Simulation summary

Langmuir–Hinshelwood step MoOCl4* + B* → MoOCl3* + BCl* on the (110) surface of Mo precovered with 23.2 B per nm², 1.12 nm² of surface per periodic cell by harmonic transition-state theory on r2SCAN+rVV10//rev-vdW-DF2 (remark: the same calculation in rev-vdW-DF2 missed its lab check on clean surfaces' barriers; the barrier may be too high, as the path starts above the reactants' lowest state; DFT didn't follow the whole path) => lg(k_rev/s⁻¹) at 300 °C, site-normalised, unit coverages -12.3
Zr(MeCp)2Me(OMe) adsorbed on hydroxylated α-Al2O3(0001), with 15.3 bridging OH per nm², coverage 0.73 per nm², intact by rev-vdW-DF2//r2SCAN+rVV10 (remark: not checked against measurements) => E_ad (negative values indicate attraction to the surface) -0.85 eV
Na single atom on defective free-standing 1H-WS2 monolayer with one missing W atom by rev-vdW-DF2 on r2SCAN+rVV10 geometries (remark: the same calculation in r2SCAN+rVV10 missed its lab check) => binding energy at the most stable site, relative to the free atom (positive = bound) 2.69 eV, saddle-point energy for permeation relative to the free atom -1.52 eV, relative energy of the deepest site (zero: adatom on pristine sheet) -1.93 eV, energy change from an adatom on the pristine sheet to the transition state for crossing the sheet -0.76 eV
single Cr atom on freestanding pristine monolayer 1T-ZrS2 by HSE06+rVV10 on r2SCAN+rVV10 geometries (remark: the same calculation in r2SCAN+rVV10 missed its lab check) => binding energy at the most stable site, relative to the free atom (positive = bound) 2.50 eV
tetragonal (P42/nmc) ZrO2 co-doped with 3.12 at.% Ga and 3.12 at.% Nb (cation basis), fully relaxed, single Zr30GaNbO64 SQS by r²SCAN (remark: the same calculation in r2SCAN+rVV10 missed its lab check) => ε_r^S (static, mean) 58.3, smallest principal value of ε_r^S (static) 18.2, intermediate principal static dielectric constant at constant strain 76.9, maximum principal value of the clamped static dielectric tensor (constant strain) 79.8
monolayer MoS2, with one top S in 16 missing, etch step CCl4(g) → CCl3 (near the surface, with no covalent bond to it) + Cl (on 3 Mo) (CCl4 breaking its C-Cl bond), simulation cell with a 1.40 nm² cross-section parallel to the surface by HSE06-D3(BJ)//r2SCAN+rVV10 (remark: not checked against measurements; the path was followed in a higher electronic state) => reaction energy referenced to the separated reactants -1.22 eV
a-SiCN:H with 39 at.% H (modeled as Si36N22C28H54), reaction Si-C + NH3 → Si-NH2 + H-C of one molecule with one Si-C bond, one bond selected for low E_TS, r = 1.96 Å, θ(Si–C–X) = 102°/111°/121°, nearest neighbors of attacked Si: 1 N and 3 C, of leaving C: 1 H and 3 Si by transition-state theory on r2SCAN+rVV10 (remark: not checked against measurements; the glass is a bond-switching model; may be several orders of magnitude too high; no tunnelling or back reaction) => log₁₀ of the elementary-step rate constant in s⁻¹ once the molecule has reached the bond, at 25 °C -3.5, reaction rate per bond at 25 °C in equilibrium with a gas reservoir at 1 bar (log10 of the value in s⁻¹) -5.1
Si-H cleavage by OH⁻(aq) in SiH2(SiH3)-H (cluster model for Si), 3 additional explicit water molecules, 1 M etchant, associative mechanism by B3LYP-D4/C-PCM (remark: this method missed its lab check) => Gibbs free energy increase at 25 °C between the two points that define the ωB97M-V barrier 89.1 kJ mol⁻¹
TiN (space group Fm-3m), in tension along [221], other stresses relaxed by r²SCAN (remark: past the first instability in r2SCAN) => stored elastic energy at 30% elongation 714.9 meV per atom, stored elastic energy at 32.5% elongation 795.3 meV per atom, stored elastic energy at 35% elongation 875.1 meV per atom, stored elastic energy at 37.5% elongation 954.0 meV per atom
gaseous SiF3(NSi2H6), NSi2H6: disilylamido by PBE0-D3(BJ) => coordination bond length Si-F, central atom to ligand 1.575 angstrom, coordination bond length Si-N, central atom to ligand 1.681 angstrom, partial charge on the central Si from IAO population analysis 1.99 e, Bader charge of the central Si atom 3.29 e
formation of cyclo[CH2CH2CH2CHCH]* and H* from cyclo[CH2CH2CH2CH2CH]* on the Si termination of PtSi(011) (lattice constants b < a < c) by rev-vdW-DF2 => d(C–H) at the transition state for the bond being cleaved 1.93 angstrom, rigid-slab imaginary frequency at the first-order saddle point, given as a positive number 517 cm⁻¹, q_ads(TS), net Bader charge -0.72 e, change in forward activation energy on including zero-point energy -0.18 eV
arsenic-doped 2H-MoSe2 (P63/mmc) at a doping level of 6.7×10²⁰ atoms/cm³ (2.08% Se-site substitution), layered bulk crystal, periodically repeated neutral dopants, lattice parameters fixed at the undoped r2SCAN+rVV10 values by r2SCAN on r2SCAN+rVV10 geometries (remark: not checked against measurements) => spin-orbit correction to the Fermi level's depth below the valence band maximum of the undoped host with rigid bands at the same hole density 0.000 eV
subsurface O interstitial at the Si-terminated NiSi2(111) surface, O coverage of 2.0 atoms/nm², most favorable site 2.58 to 5.16 Å beneath the surface by r2SCAN+rVV10 on rescaled rev-vdW-DF2 geometries (remark: the same calculation in rev-vdW-DF2 missed its lab check on pure metals; a whole plane shifted sideways, so it may depend on the slab's size) => absorption energy (O referenced to gas-phase H2O − H2, negative = exothermic) 1.40 eV, relative energy vs. surface O 1.34 eV
Al(CH3CH(CH2)CH3)(hfac) adsorbed on Al-terminated θ-CuAl2(001), hfac: hexafluoroacetylacetonate by optB88-vdW//rev-vdW-DF2 (remark: the same calculation in rev-vdW-DF2 missed its lab check) => formation energy with Al(s), CH4(g), H2O(g), HF(g) and H2(g) as reference species 7.27 eV
Al-doped tetragonal HfO2 (P42/nmc, 6.25% cation substitution, 1.56% of O sites vacant for charge compensation) with dopants sequentially filling adjacent cation planes perpendicular to the b axis of the polar phase, unstrained Hf30Al2O63 supercell by LDA (remark: not checked against measurements) => shortest pseudocubic lattice parameter 4.999 angstrom, intermediate axis length of the pseudocubic unit cell 5.000 angstrom, longest pseudocubic axis 5.077 angstrom
gaseous AlMe(tBu), name: (tert-butyl)(methyl)aluminium by ωB97M-V without VV10//ωB97X-D3(BJ) (remark: not checked against measurements) => static electronic polarizability (α_xx + α_yy + α_zz)/3 16.1 Å3